Calculated properties

crystal; symmetry; system; method; remark; result
La3NiIr2Zn3 intermetallic; P-62m, hexagonal; -; LAK; doubtful: it includes the strain energy of another functional's geometry; formation energy referenced to the P-62m phases of LaIrZn and LaNiZn -21.11 meV atom⁻¹
scandium manganese palladium germanide (Sc3Mn2PdGe3); Amm2, orthorhombic; (010) surface, 16.9 Å film; hybrid DFT (HSE06); not the ground state; net magnetic moment μ 0.92 Bohr magnetons per atom
In7P4As3; R3m, rhombohedral; -; hybrid DFT (HSE06); -; "theoretical largest energy gap near the Fermi level 0.812 eV; theoretical energy of the lowest unoccupied state relative to the highest occupied state 0.812 eV"
tantalum niobium carbide (TaNb2C3); C2/m, monoclinic; P atom occupying a C lattice site (P_{C}) (site 1 of 2), 1 in 18; MACE-MPA-0 (machine-learned potential); -; substitutional energy 0.80 eV
kotulskite (PdTe); -; Hf atom occupying a Pd lattice site (Hf_{Pd}), 1 in 16; DFT (PBEsol); -; substitutional energy -0.39 eV
W3Se2S3Te; Cm; -; PET-OMat-S+D3(BJ) (machine-learned potential); -; "Voigt–Reuss–Hill shear modulus 31.86 GPa; Young's modulus (Voigt–Reuss–Hill average) 79.16 GPa; maximum phonon frequency at Γ (simulation cell) 409.9 cm⁻¹; formation energy referenced to the Cm phases of W3Se5Te and W3S5Te -6.120 meV atom⁻¹; Poisson's ratio from the Hill-averaged bulk and shear moduli 0.242"
Ti4CuAl intermetallic; P4/mmm, tetragonal; neutral Ti antisite on the Cu site (Ti_{Cu}), 24-atom cell, from the pure elements; vdW-DF; doubtful: it includes the strain energy of another functional's geometry; E_form 1.13 eV
Ga2Al3BN6; R3, rhombohedral; -; hybrid DFT (HSE06); -; "theoretical largest energy gap near the Fermi level 4.767 eV; theoretical energy of the lowest unoccupied state relative to the highest occupied state 4.767 eV"
YCu6O8; Fm-3m; N substituting for O, 1 in 32; OFR2; -; D(E) averaged from about 0.4 eV below to about 0.4 eV above EF 0.441 states/eV per atom
ordered Cd0.5Hg0.5Te; P3121, trigonal; neutral vacancy on the Te sublattice (V_{Te}), 36-atom cell; hybrid DFT (HSE06); -; "theoretical largest energy gap near the Fermi level 1.449 eV; theoretical energy of the lowest unoccupied state relative to the highest occupied state 1.449 eV"
zirconium titanium nitride (ZrTi2N4); Cmcm, orthorhombic; Sb atom occupying a Ti lattice site (Sb_{Ti}), 25% Sb; r²SCAN+D3(BJ); -; D(E) averaged from about 0.4 eV below to about 0.4 eV above EF 0.126 states/eV per atom
ordered BaMg1.5Zn0.5; R-3m, rhombohedral; In atom occupying a Mg lattice site (In_{Mg}), 1 in 12; DFT (PBEsol); -; substitutional energy -0.86 eV
Pb6S5Te; P2/m; (110) surface, 7.3 Å film; r²SCAN+rVV10; -; conduction band minimum below the vacuum level 3.99 eV
rhombohedral NdOF(11-20) slab; -; 5.9 Å film; DFT (PBEsol); doubtful: the run may have ended in a false, metastable or unconverged electronic or spin state; surface energy σ 0.94 J/m²
Ta2Sn2S7Se; P3m1, trigonal; As atom occupying a S lattice site (As_{S}) (site 1 of 7), 1 in 28; optPBE-vdW; -; D(E) averaged from about 0.4 eV below to about 0.4 eV above EF 0.351 states/eV per atom
zirconium niobium carbide (Zr5NbC5); C2/m, monoclinic; -; hybrid DFT (HSE06); -; atomic volume 13.6 Å^3/atom